According to r2SCAN molecular dynamics, the recoil ejection of HfCl2 from the surface of initially bare monoclinic HfO2(-111), then modified (O replaced by 2 Cl: 5.3 per nm²) (kick along the outward normal to the group HfCl2 as a whole with ligands that it shared with its neighbours, which has 4 Hf-O and 2 Cl-Hf bonds to the surface and whose Hf lies 5.73 Å below the highest atom, 1.31 nm² cell at 0 K, one trajectory after a recoil of 19.99 eV, the departing fragment being the kicked atoms with any ligands that hung on them, less any that have broken away) (remark: may be off, as the trajectory didn't conserve energy well) has a sum of the atomic-sphere magnetic moments of the departing fragment at 363.38 fs of 0.00 Bohr magnetons, a sum of the atomic-sphere magnetic moments of the departing fragment at 404.12 fs of 0.00 Bohr magnetons, a sum of the atomic-sphere magnetic moments of the departing fragment at 448.19 fs of 0.00 Bohr magnetons and a sum of the atomic-sphere magnetic moments of the departing fragment at 492.64 fs of 0.00 Bohr magnetons.